LC-ωPBE-D3(BJ)/SMD//B3LYP-D4 run on B–O bond cleavage in B(OH)2-OSi(OH)3 (a borosilicate glass cluster model) by HF2⁻ in aqueous solution, no further explicit waters, etchant at 1 mol/L, associative path (remark: this method missed its lab check; with so few waters the separated reactants lie too high, so the etchant seems too reactive) finished: G(reactant complex) − G(separated reactants) at 25 °C = -4.1 kJ/mol, G_rel of the B–F bond-forming, H-transfer transition state TS1 (25 °C, zero at separated reactants) = 27.9 kJ/mol, relative Gibbs energy of the intermediate adduct (25 °C, separated reactants taken as zero) = -6.7 kJ/mol, free energy of the second transition state (B–O bond breaking and hydrogen transfer) with respect to the isolated reactants at 25 °C = 52.9 kJ/mol, relative Gibbs energy of the post-reaction complex (25 °C, separated reactants as zero) = -20.6 kJ/mol
LAK on r2SCAN geometries run on amorphous gallium zinc oxide with an atomic Ga:Zn ratio of 2:1, Ga atom (bonded to 5 O; to 4 O without the defect; 3.92 Å from the defect) at an O vacancy with one H 2.5 Å away (charge -1; as H on metal; the missing O was bonded to 2 Ga and 2 Zn; the metals nearest to the vacant site are Zn at 1.6 Å, Ga at 2.1 Å, Ga at 2.2 Å, Zn at 2.4 Å and Ga at 3.6 Å) (remark: such values missed their lab check; a learned potential made the glass; metals trap two of the electrons) finished: ⁷¹Ga quadrupole coupling C_Q (eQV_zz/h) = 13.2 MHz
r2SCAN+rVV10 run on Q³ α-cristobalite SiO2(101) surface (4.9 SiOH nm⁻²), band of the Si-O stretch of OH bonded to Si (mixed with the bend of OH bonded to Si; motion of the slab's own bonds; 5 modes per cell) at the reacting site before the step O-H* + Si(nPr)Cl3 → O-Si(nPr)Cl2* + HCl, 1.6 nm² cell (remark: such values missed their lab check in r2SCAN+rVV10) finished: harmonic vibrational frequency of the band's lowest mode = 891 cm-1, highest harmonic frequency in the band = 957 cm-1
hybrid DFT (HSE06) run on ferroelectric orthorhombic HfO2, substitutional Al impurity at the Hf site adjacent to a substitutional N impurity at the O site, charge +1, spin 1/2, on the O site with 3 Hf at a mean 2.10 Å, about C1 symmetry, nucleus: O with 1 Al at 1.93 Å and 2 Hf at 2.05 to 2.12 Å, 2.67 Å from the atom with the most spin (remark: the electron may be partly the host's own) finished: ¹⁷O HFC principal value Aii (lowest in magnitude) = -2.09 MHz, intermediate-magnitude principal value of the ¹⁷O hyperfine tensor = -2.24 MHz, largest-magnitude principal value of the ¹⁷O hyperfine tensor = -11.5 MHz, core-polarization contribution to the ¹⁷O isotropic hyperfine coupling constant = 2.22 MHz
hybrid DFT (HSE06) run on interstitial H near the interface of amorphous HfO2 on amorphous SiO2, 4.0 Å into the amorphous HfO2 from interface 1, bonded to 1 O at charge +2, bonded to 3 Hf at charge -1 (remark: one site in one model; shallow levels aren't counted; its depth differs with its charge) finished: q(EF = E_VBM), a-HfO2 = 2 e, stable charge q with the Fermi energy at the amorphous HfO2 conduction-band edge = -1 e
HSE06 (relaxed in HSE06) run on interstitial H in amorphous In2O3 (in cells of 150 atoms), 150-atom sample no. 3, Fermi level at the conduction band minimum, against ½H2 (remark: a learned potential made the glass; the activation energy is too high, to judge by measurements on In-Ga-Zn oxides) finished: ΔEf(min) + ΔEm(long-range) for charge state +1 = -0.35 eV
optB88-vdW//rev-vdW-DF2 run on dissociation of adsorbed Si3H8 into adsorbed SiH3SiHSiH3 and H on the I-covered, Si-terminated Mo3Si(110) surface (5.9 I nm⁻²), 1.35 nm² cell (remark: not checked against measurements; it may split as it lands; an adsorbate has partly split) finished: energy of reaction with all species adsorbed separately = 1.02 eV
r2SCAN+rVV10 run on MgSiO3 (amorphous), one N2 molecule, at one cell's lowest site, centred 2.58 Å from the nearest atom of the undisturbed glass, closest contact N to Mg 2.44 Å (remark: not checked against measurements; a learned potential made the glass) finished: solution energy (relative to the free gas, negative if bound) = -0.28 eV, zero-point energy correction to the solution energy = 0.05 eV
hybrid DFT (HSE06) run on cubic ordered Ga0.875Al0.125As (F-43m), substitutional Sc impurity at the Ga site, an ordered alloy, on the 24g site with 4 As neighbours at a mean 2.46 Å, with the pure elements as reservoirs (remark: a hybrid suits this metal reservoir poorly; not checked against measurements) finished: E_form (EF at midgap) = -0.61 eV, defect charge state q (EF at midgap) = 0.00 e, defect formation energy at the valence band maximum (q = 0) = -0.61 eV
PBEsol on r2SCAN geometries run on tetragonal MoSi2 (I4/mmm), vacancy-assisted La migration, on Si's site, paired with a vacancy of Si (remark: not checked against measurements; activation energies built on it missed their lab check) finished: migration energy in the (001) plane = 1.89 eV, upper-bound activation energy for migration in three dimensions = 2.93 eV, energy of the highest solute–vacancy exchange transition state above the lowest-energy solute–vacancy pair = 0.11 eV
RPBE//rev-vdW-DF2 run on cyclo[CH2CH2CH2CH2CH2] surface species on platinum (111) (remark: the same calculation in rev-vdW-DF2 missed its lab check) finished: surface binding energy of the adsorbate, Eb (negative if bound) = 0.32 eV, E_f (vs. CH4(g), H2(g)) = 4.43 eV
DD-PBE0 on HSE06 geometries run on wurtzite GaN, substitutional Mg impurity at the Ga site adjacent to a substitutional P impurity at the N site, charge 0, spin 1/2, about C3v symmetry, nucleus: Mg with 3 N at 1.99 Å and 1 P at 2.49 Å, part of the defect, 2.49 Å from the atom with the most spin (remark: the isotropic part lacks core polarization) finished: isotropic part of the ²⁵Mg hyperfine tensor = 6.10 MHz, anisotropic ²⁵Mg hyperfine coupling constant b (A∥ = a + 2b) = -1.66 MHz